First-principles data

r2SCAN run on amorphous phase of In-Ga-Zn-O with 3:1:1 cation stoichiometry, O atom (bonded to 4 In; 3.09 Å from the defect) at an O vacancy holding two H (charge 0; as two H on metals; the missing O was bonded to 2 In and 1 Ga; nearest metals In at 1.8 Å, Ga at 2.0 Å, In at 2.9 Å, Zn at 3.1 Å and In at 3.3 Å) (remark: such values missed their lab check; a learned potential made the glass; includes a lasting rearrangement of the glass; the sign means little, as η is near 1) finished: ¹⁷O quadrupolar coupling constant C_Q = 1.54 MHz, quadrupolar asymmetry = 0.90
r2SCAN run on amorphous form of In₂O₃, O atom (bonded to 4 In; 3.10 Å from the defect) at an O vacancy holding two H (charge +2; as one H on metal and a hydroxyl; the missing O was bonded to 4 In; nearest metals In at 2.1 Å, In at 2.1 Å, In at 2.4 Å, In at 2.6 Å and In at 3.5 Å) (remark: such values missed their lab check; a learned potential made the glass; the sign means little, as η is near 1) finished: ¹⁷O quadrupolar coupling constant C_Q = -1.20 MHz, quadrupolar asymmetry = 0.95
r2SCAN run on a-InZnO (In:Zn = 5:1), O atom (bonded to 3 In; to 4 In without the defect; 3.12 Å from the defect) at interstitial H (charge +1; as a hydroxyl; nearest metals In at 2.6 Å, In at 2.8 Å, In at 2.9 Å, In at 2.9 Å and In at 3.1 Å) (remark: such values missed their lab check; a learned potential made the glass) finished: ¹⁷O quadrupolar coupling constant C_Q = -2.32 MHz, quadrupolar asymmetry = 0.64
r2SCAN run on amorphous InGaZnO4 of low density (5.53 g/cm³), O atom (bonded to 1 In and 3 Ga; 2.78 Å from the defect) at an O vacancy with one H 2.7 Å away (charge -1; as H on metal; the missing O was bonded to 1 Ga and 2 Zn; the metals nearest to the vacant site are Ga at 1.4 Å, Zn at 1.8 Å, Ga at 2.9 Å, Zn at 3.4 Å and Ga at 3.7 Å) (remark: such values missed their lab check; a learned potential made the glass; metals trap two of the electrons, and in HSE06 such forms are almost never as stable as charge +1) finished: ¹⁷O quadrupolar coupling constant C_Q = 2.56 MHz, quadrupolar asymmetry = 0.59
HSE06 on r2SCAN geometries run on a-InZnO (In:Zn = 1:2), O atom (bonded to 2 In and 2 Zn; 3.46 Å from the defect) at interstitial H (charge +1; as a hydroxyl; nearest metals Zn at 2.3 Å, Zn at 2.4 Å, Zn at 2.6 Å, Zn at 2.6 Å and Zn at 2.6 Å) (remark: such values missed their lab check; a learned potential made the glass; the sign means little, as η is near 1) finished: ¹⁷O quadrupolar coupling constant C_Q = -2.26 MHz
r2SCAN run on amorphous phase of In-Ga-Zn-O with 2:1:3 cation stoichiometry, O atom (bonded to 2 Ga and 1 Zn; 3.91 Å from the defect) at interstitial H (charge -1; as H on metal; nearest metals Zn at 1.6 Å, Zn at 1.7 Å, Zn at 2.8 Å, Zn at 2.8 Å and Ga at 3.0 Å) (remark: such values missed their lab check; a learned potential made the glass; usually not the lowest form at this charge; the sign means little, as η is near 1) finished: ¹⁷O quadrupolar coupling constant C_Q = -4.54 MHz, quadrupolar asymmetry = 1
r2SCAN run on a-GaZnO (Ga:Zn = 5:1), O atom (bonded to 2 Ga; to 3 Ga without the defect; 3.83 Å from the defect) at an O vacancy (charge +2; the missing O was bonded to 3 Ga; nearest metals Ga at 1.8 Å, Ga at 2.4 Å, Ga at 2.6 Å, Ga at 2.9 Å and Ga at 3.3 Å) (remark: such values missed their lab check; a learned potential made the glass; includes a lasting rearrangement of the glass) finished: ¹⁷O quadrupolar coupling constant C_Q = 5.68 MHz, quadrupolar asymmetry = 0.82
HSE06 on r2SCAN geometries run on amorphous phase of In-Ga-Zn-O with 2:3:1 cation stoichiometry, O atom (bonded to 3 Ga; to 1 In and 2 Ga without the defect; 2.64 Å from the defect) at an O vacancy holding two H (charge 0; as two H on metals; the missing O was bonded to 2 In and 1 Ga; nearest metals Ga at 1.8 Å, In at 2.1 Å, In at 2.5 Å, Ga at 3.0 Å and Zn at 3.0 Å) (remark: such values missed their lab check; a learned potential made the glass; the sign means little, as η is near 1) finished: ¹⁷O quadrupolar coupling constant C_Q = 4.71 MHz
HSE06 on r2SCAN geometries run on amorphous In-Ga-Zn oxide (In:Ga:Zn = 1:1:4), O atom (bonded to 1 Ga and 2 Zn; 2.66 Å from the defect) at an O vacancy holding two H (charge +2; as one H on metal and a hydroxyl; the missing O was bonded to 2 In and 2 Zn; nearest metals In at 1.9 Å, Zn at 2.1 Å, Zn at 2.2 Å, Ga at 3.1 Å and In at 3.2 Å) (remark: such values missed their lab check; a learned potential made the glass) finished: ¹⁷O quadrupolar coupling constant C_Q = 4.82 MHz
HSE06 on r2SCAN geometries run on amorphous phase of In-Ga-Zn-O with 2:1:2 cation stoichiometry, O atom (bonded to 3 Ga; to 1 In and 2 Ga without the defect; 3.75 Å from the defect) at interstitial H (charge -1; as a hydroxyl; nearest metals Ga at 2.3 Å, Zn at 2.4 Å, In at 2.9 Å, Zn at 3.1 Å and In at 3.3 Å) (remark: such values missed their lab check; a learned potential made the glass; the structure isn't a minimum in HSE06; metals trap two of the electrons, and in HSE06 such forms are almost never as stable as charge +1; includes a lasting rearrangement of the glass) finished: ¹⁷O quadrupolar coupling constant C_Q = 6.49 MHz
LAK on r2SCAN geometries run on amorphous In-Ga-Zn oxide (In:Ga:Zn = 3:2:1), O atom (bonded to 3 In and 1 Ga; 2.82 Å from the defect) at interstitial H (charge -1; as H on metal; nearest metals Ga at 1.7 Å, Ga at 1.9 Å, Ga at 2.8 Å, Ga at 2.9 Å and In at 3.3 Å) (remark: such values missed their lab check; a learned potential made the glass; usually not the lowest form at this charge) finished: ¹⁷O quadrupolar coupling constant C_Q = 2.73 MHz
HSE06 on r2SCAN geometries run on amorphous In-Zn oxide (In:Zn = 1:5), O atom (bonded to 1 In and 3 Zn; 2.85 Å from the defect) at an O vacancy holding two H (charge 0; as two H on metals; the missing O was bonded to 4 Zn; nearest metals Zn at 1.7 Å, Zn at 2.0 Å, Zn at 2.1 Å, Zn at 2.6 Å and In at 3.1 Å) (remark: such values missed their lab check; a learned potential made the glass) finished: ¹⁷O quadrupolar coupling constant C_Q = 2.07 MHz
HSE06 on r2SCAN geometries run on a-GaZnO (Ga:Zn = 2:1), O atom (bonded to 1 Ga and 2 Zn; 2.62 Å from the defect) at an O vacancy with one H 2.2 Å away (charge -1; as H on metal; the missing O was bonded to 2 Ga and 1 Zn; the metals nearest to the vacant site are Ga at 1.2 Å, Zn at 1.9 Å, Ga at 2.4 Å, Ga at 2.7 Å and Zn at 3.1 Å) (remark: such values missed their lab check; a learned potential made the glass; metals trap two of the electrons) finished: ¹⁷O quadrupolar coupling constant C_Q = 6.17 MHz
HSE06 on r2SCAN geometries run on a-GaZnO (Ga:Zn = 1:2), O atom (bonded to 4 Zn; 2.70 Å from the defect) at an O vacancy holding one H (charge +1; as H on metal; the missing O was bonded to 1 Ga and 3 Zn; nearest metals Ga at 1.7 Å, Zn at 2.2 Å, Zn at 2.3 Å, Zn at 2.6 Å and Zn at 3.4 Å) (remark: such values missed their lab check; a learned potential made the glass) finished: ¹⁷O quadrupolar coupling constant C_Q = 1.29 MHz
LAK on r2SCAN geometries run on amorphous In-Ga oxide (In:Ga = 3:1), O atom (bonded to 4 In; 3.50 Å from the defect) at an O vacancy holding two H (charge +2; as one H on metal and a hydroxyl; the missing O was bonded to 2 In and 2 Ga; nearest metals Ga at 1.8 Å, In at 2.4 Å, Ga at 2.4 Å, In at 2.4 Å and Ga at 3.4 Å) (remark: such values missed their lab check; a learned potential made the glass) finished: ¹⁷O quadrupolar coupling constant C_Q = 3.39 MHz
HSE06 on r2SCAN geometries run on amorphous phase of In-Ga-Zn-O with 1:3:6 cation stoichiometry, O atom (bonded to 1 Ga and 2 Zn; 2.94 Å from the defect) at interstitial H (charge -1; as a hydroxyl; nearest metals Zn at 2.4 Å, Ga at 2.4 Å, Zn at 2.5 Å, Zn at 2.6 Å and Ga at 2.6 Å) (remark: such values missed their lab check; a learned potential made the glass; metals trap two of the electrons, and in HSE06 such forms are almost never as stable as charge +1; includes a lasting rearrangement of the glass) finished: ¹⁷O quadrupolar coupling constant C_Q = 4.67 MHz
r2SCAN run on amorphous Ga2O3, O atom (bonded to 3 Ga; 2.86 Å from the defect) (the higher in coupling of 2 such) at interstitial H (charge +1; as a hydroxyl; nearest metals Ga at 2.3 Å, Ga at 2.4 Å, Ga at 2.4 Å, Ga at 2.5 Å and Ga at 2.9 Å) (remark: such values missed their lab check; a learned potential made the glass) finished: ¹⁷O quadrupolar coupling constant C_Q = 5.33 MHz, quadrupolar asymmetry = 0.41
r2SCAN run on amorphous phase of In-Ga-Zn-O with 1:4:1 cation stoichiometry, O atom (bonded to 3 Ga and 1 Zn; 2.84 Å from the defect) at interstitial H (charge +1; as a hydroxyl; nearest metals Zn at 2.5 Å, Ga at 2.6 Å, In at 2.6 Å, Ga at 2.8 Å and Ga at 2.8 Å) (remark: such values missed their lab check; a learned potential made the glass; includes a lasting rearrangement of the glass) finished: ¹⁷O quadrupolar coupling constant C_Q = 2.02 MHz, quadrupolar asymmetry = 0.76
LAK on r2SCAN geometries run on amorphous In-Ga oxide (In:Ga = 2:1), O atom (neighbours Ga at 1.85 Å (which has 4 O), In at 2.19 Å (5 O), In at 2.20 Å (6 O), In at 2.39 Å (6 O); 2.52 Å from the defect) at an O vacancy (charge +2; the missing O was bonded to 3 In; nearest metals In at 1.8 Å, In at 2.1 Å, In at 2.5 Å, In at 3.3 Å and Ga at 3.3 Å) (remark: such values missed their lab check; a learned potential made the glass; includes a lasting rearrangement of the glass; the sign means little, as η is near 1) finished: ¹⁷O quadrupolar coupling constant C_Q = -2.58 MHz, quadrupolar asymmetry = 0.93
r2SCAN run on amorphous phase of In-Ga-Zn-O with 5:1:6 cation stoichiometry, O atom (bonded to 2 In and 2 Zn; 3.01 Å from the defect) at an O vacancy (charge 0; the missing O was bonded to 4 Zn; nearest metals Zn at 1.6 Å, Zn at 1.6 Å, Zn at 1.7 Å, Zn at 2.1 Å and Ga at 3.5 Å) (remark: such values missed their lab check; a learned potential made the glass) finished: ¹⁷O quadrupolar coupling constant C_Q = 3.93 MHz, quadrupolar asymmetry = 0.87
r2SCAN run on a-InZnO (In:Zn = 1:3), O atom (bonded to 2 In and 1 Zn; 2.70 Å from the defect) at an O vacancy holding one H (charge -1; as H on metal; the missing O was bonded to 3 In and 1 Zn; nearest metals In at 1.6 Å, In at 2.0 Å, Zn at 2.3 Å, In at 2.7 Å and In at 3.6 Å) (remark: such values missed their lab check; a learned potential made the glass; it may ionize in a larger cell; metals trap two of the electrons, and in HSE06 such forms are almost never as stable as charge +1; the sign means little, as η is near 1) finished: ¹⁷O quadrupolar coupling constant C_Q = 2.93 MHz, quadrupolar asymmetry = 0.97
LAK on r2SCAN geometries run on amorphous Ga-Zn oxide (Ga:Zn = 1:5), O atom (bonded to 1 Ga and 2 Zn; 2.98 Å from the defect) (the higher in coupling of 2 such) at interstitial H (charge -1; as H on metal; nearest metals Zn at 1.7 Å, Zn at 1.8 Å, Zn at 2.8 Å, Zn at 3.3 Å and Zn at 3.4 Å) (remark: such values missed their lab check; a learned potential made the glass; usually not the lowest form at this charge) finished: ¹⁷O quadrupolar coupling constant C_Q = 4.91 MHz
HSE06 on r2SCAN geometries run on amorphous In-Ga oxide (In:Ga = 1:1), O atom (bonded to 1 In and 2 Ga; 2.96 Å from the defect) at interstitial H (charge +1; as a hydroxyl; nearest metals In at 2.4 Å, Ga at 2.4 Å, Ga at 2.5 Å, In at 2.6 Å and In at 3.8 Å) (remark: such values missed their lab check; a learned potential made the glass) finished: ¹⁷O quadrupolar coupling constant C_Q = 6.01 MHz
HSE06 on r2SCAN geometries run on amorphous phase of In-Ga-Zn-O with 1:2:1 cation stoichiometry, O atom (bonded to 1 In and 2 Ga; 3.48 Å from the defect) at interstitial H (charge -1; as a hydroxyl; nearest metals Ga at 2.5 Å, Ga at 2.5 Å, Ga at 2.8 Å, In at 2.8 Å and In at 3.0 Å) (remark: such values missed their lab check; a learned potential made the glass; it may ionize in a larger cell; metals trap two of the electrons, and in HSE06 such forms are almost never as stable as charge +1; includes a lasting rearrangement of the glass) finished: ¹⁷O quadrupolar coupling constant C_Q = 6.19 MHz
HSE06 on r2SCAN geometries run on a-InZnO (In:Zn = 2:1), O atom (bonded to 4 In at 2.07 to 2.30 Å), defect-free, quenched sample 3 (remark: such values missed their lab check; a learned potential made the glass) finished: ¹⁷O quadrupolar coupling constant C_Q = -2.85 MHz
LAK on r2SCAN geometries run on amorphous In-Zn oxide (In:Zn = 1:1), O atom (bonded to 3 In and 1 Zn; 3.98 Å from the defect) at an O vacancy (charge +2; the missing O was bonded to 1 In and 2 Zn; nearest metals Zn at 2.0 Å, In at 2.1 Å, Zn at 2.4 Å, Zn at 3.4 Å and Zn at 3.4 Å) (remark: such values missed their lab check; a learned potential made the glass; includes a lasting rearrangement of the glass) finished: ¹⁷O quadrupolar coupling constant C_Q = -1.22 MHz
LAK on r2SCAN geometries run on amorphous phase of In-Ga-Zn-O with 1:3:2 cation stoichiometry, O atom (bonded to 1 In, 1 Ga and 1 Zn; 3.94 Å from the defect) at an O vacancy (charge +2; the missing O was bonded to 2 Ga; nearest metals Ga at 1.6 Å, Ga at 2.7 Å, Zn at 2.8 Å, Ga at 3.1 Å and In at 3.5 Å) (remark: such values missed their lab check; a learned potential made the glass; includes a lasting rearrangement of the glass) finished: ¹⁷O quadrupolar coupling constant C_Q = -3.97 MHz
HSE06 on r2SCAN geometries run on amorphous phase of In-Ga-Zn-O with 10:1:1 cation stoichiometry, O atom (neighbours Ga at 1.88 Å (which has 4 O), In at 2.05 Å (5 O), In at 2.14 Å (3 O); 2.66 Å from the defect) at an O vacancy with one H 2.3 Å away (charge -1; as H on metal; the missing O was bonded to 3 In; the metals nearest to the vacant site are In at 1.5 Å, In at 1.9 Å, In at 2.3 Å, In at 3.1 Å and In at 3.5 Å) (remark: such values missed their lab check; a learned potential made the glass; it may ionize in a larger cell; metals trap two of the electrons, and in HSE06 such forms are almost never as stable as charge +1) finished: ¹⁷O quadrupolar coupling constant C_Q = 6.39 MHz, quadrupolar asymmetry = 0.32
r2SCAN run on a-GaZnO (Ga:Zn = 1:1), O atom (bonded to 2 Ga and 2 Zn; 2.98 Å from the defect) at interstitial H (charge -1; as H on metal; nearest metals Zn at 1.6 Å, Zn at 1.7 Å, Ga at 3.2 Å, Ga at 3.2 Å and Ga at 3.5 Å) (remark: such values missed their lab check; a learned potential made the glass; usually not the lowest form at this charge; includes a lasting rearrangement of the glass) finished: ¹⁷O quadrupolar coupling constant C_Q = -2.47 MHz, quadrupolar asymmetry = 0.56